## the gas-phase dissociative electron attachment e⁻ + CF3COMe → CF3C(O)CH2 + H⁻, parent molecule: 1,1,1-trifluoroacetone
PBE0-D3(BJ)//ωB97X-D3(BJ) results
remark: not checked against measurements
thermochemical onset at 0 K: 3.33 eV

## loss of Cl⁻ from Al(SiH₃)Cl on gas-phase electron attachment to leave neutral Al(SiH₃)
r2SCAN-D4//ωB97X-D3(BJ) results
remark: not checked against measurements
thermochemical onset at 0 K: 0.56 eV

## gas-phase dissociative ionization e⁻ + IrCp(CO)(NCMe) → IrCp(CO) + MeCN⁺ + 2 e⁻, NCMe: acetonitrile
B2GP-PLYP-D3(BJ)//ωB97X-D3(BJ) results
remark: not checked against measurements; a ground state's spin is unsure
thermochemical onset at 0 K: 13.98 eV

## O⁺ fragment ion production via e⁻ + RhO₂ → RhO + O⁺ + 2e⁻ in the gas phase
B2GP-PLYP-D3(BJ)//ωB97X-D3(BJ) results
remark: not checked against measurements
thermochemical onset at 0 K: 18.42 eV

## formation of the SiCl(SH)⁺/Cl⁻ ion pair in electron collisions with free SiCl₂(SH) molecules
CCSD(T)//ωB97X-D3(BJ) results
remark: not checked against measurements
thermochemical onset at 0 K: 8.33 eV

## loss of H⁻ from SiH₂(CO) on gas-phase electron attachment to leave neutral SiH(CO)
CCSD(T)//ωB97X-D3(BJ) results
remark: not checked against measurements
thermochemical onset at 0 K: 2.28 eV

## formation of the AlH₂(AsH₃)⁺/H⁻ ion pair in electron collisions with free AlH₃(AsH₃) molecules
ωB97M-V//ωB97X-D3(BJ) results
remark: not checked against measurements
thermochemical onset at 0 K: 8.73 eV

## formation of the SF₅⁺/Br⁻ ion pair in electron collisions with free SF₅Br molecules
PBE0-D3(BJ)//ωB97X-D3(BJ) results
remark: not checked against measurements
thermochemical onset at 0 K: 8.28 eV

## gas-phase dissociative electron attachment e⁻ + VMe3 → VMe2 + CH3⁻
CCSD(T)//ωB97X-D3(BJ) results
remark: not checked against measurements
thermochemical onset at 0 K: 2.29 eV

## gas-phase dissociative ionization e⁻ + iPr-fmd → (CH3)2CHNCH⁺ + NiPr + 2 e⁻, parent molecule: the neutral radical of the N,N'-diisopropylformamidinato ligand
B2GP-PLYP-D3(BJ)//ωB97X-D3(BJ) results
remark: not checked against measurements
thermochemical onset at 0 K: 9.44 eV

## electron-impact cracking of MgBr(NH₂) gas to MgBr⁺ + NH₂ + 2e⁻
r2SCAN-D4//ωB97X-D3(BJ) results
remark: not checked against measurements
thermochemical onset at 0 K: 10.99 eV

## loss of Br⁻ from SiFBr₃ on gas-phase electron attachment to leave neutral SiFBr₂
ωB97M-V//ωB97X-D3(BJ) results
remark: not checked against measurements
thermochemical onset at 0 K: 0.69 eV